We ran r²SCAN+rVV10 on a neutral S vacancy in suredaite (PbS3Sn) (Wyckoff 4c, x = 0.29, y = 0.25, z = 0.71, sulfur-rich) and found that its defect formation energy without geometry optimisation is 2.45 eV and its net moment change is 0.0 μB.